Simulation summary

At the CHGNet 0.3.0 (machine-learned potential) level, nickeline (nickel arsenide) (P63/mmc) (remark: without LO-TO splitting) shows a highest zone-center phonon frequency of 194 cm-1. At the rev-vdW-DF2 level, trigonal VWTa2Te8 (P3m1) ((0001)-plane biaxial strain: +1.6%, cell clamped out of plane) (remark: doubtful) shows a density of states within about 0.4 eV of the Fermi level of 0.551 states/eV per atom and an energy relative to the unstrained cell of 5.386 meV/atom. According to PET-OMat-S (machine-learned potential), orthorhombic Pt3IrW4 (Fmm2) (uniaxially strained by +1.6% along [010]) has an energy relative to the unstrained cell of 6.065 meV/atom and a uniaxial stress, positive in tension of 7.755 GPa. According to evGW0@r²SCAN, rhombohedral SbN9 (R-3) has a theoretical band gap of 5.26 eV. According to SCAN+rVV10, tetragonal MgNi8 (I4/mmm) (remark: doubtful: it includes the strain energy of another functional's geometry) has a formation energy of -0.01 eV/atom. At the r2SCAN level, orthorhombic Pt6CoW (Fmmm) (remark: doubtful) shows a formation energy of -0.20 eV/atom. According to rev-vdW-DF2, trigonal Pt2SnSSe5 (P3m1) has a density of states within about 0.2 eV of the Fermi level of 0.120 states/eV per atom. According to PBEsol+DMFT, tetragonal Ni4CoMn3 (P4/mmm) (+1.5% isotropic strain within the (001) plane) has a largest lasting moment of a d shell in the paramagnet of 2.649 μB and a largest instantaneous moment of a d shell of 3.076 μB. According to BEEF-vdW, hexagonal AlPtMn (P63/mmc) has a transverse speed of sound in a polycrystal of 2.102 km/s and an elastic Debye temperature of 283.8 K. According to v2-sregTM, CV2 (P-3m1) has a mean Fermi velocity of 2.268 10⁵ m/s. At the PET-OMAD-S (machine-learned potential) level, rhombohedral ordered InP0.2As0.8 (R-3m) shows a lowest optical phonon at the zone centre (negative if imaginary) of 47.68 cm⁻¹. At the r2SCAN level, rhombohedral ScGaO3 (R3m) shows a mean electron effective mass of 0.30 m_e. According to SCAN, trigonal Sn2TaS2Se4 (P3m1) has a density of states within about 0.2 eV of the Fermi level of 0.267 states/eV per atom. At the PBEsol level, hexagonal AlZn2Pt (P63/mmc) shows a formation energy of -0.51 eV/atom. At the HSE06 level, rhombohedral Mg3Pb2S4Se (R3m) shows a theoretical smallest direct gap of 1.808 eV. According to LAK, RbKHfCl6 (I-4) has a mean electron effective mass of 2.00 m_e.